r2SCAN+rVV10 run on short-circuited TiN(111)/Hf₀.₅Zr₀.₅O₂(001)/TiN(111) capacitor with a polar Pca2_1 film and Ti-terminated electrodes, 8 cation planes thick, ordered alloy, rock-salt TiN strained to fit the film, abrupt single-domain model, polarization counted from cubic fluorite, polarized from bottom to top, with one O vacancy in the outermost layer at the top interface, one per 79 Å², neutral cell, planes counted from the interface that the polarization points away from (remark: not checked against measurements; the film became distorted at an interface) finished: layer-resolved density of states at EF for cation layer 3 = 0.0017 per eV per cation, layer-resolved density of states at EF for cation layer 4 = 0.00029 per eV per cation, layer-resolved density of states at EF for cation layer 6 = 0.020 per eV per cation
r2SCAN on r2SCAN+rVV10 geometries run on bare TiN(100) surface, Co atom (in C11H10Co2O5; bonded to 5 C and Co) of the adsorbed product of the step CCTBA → CO* + C11H10Co2O5* (CCTBA dissociates at its Co-C bond), surface coverage 0.86 nm⁻² (remark: the product may have lower forms) finished: net Bader charge of the cobalt atom in the ground state = 0.54 e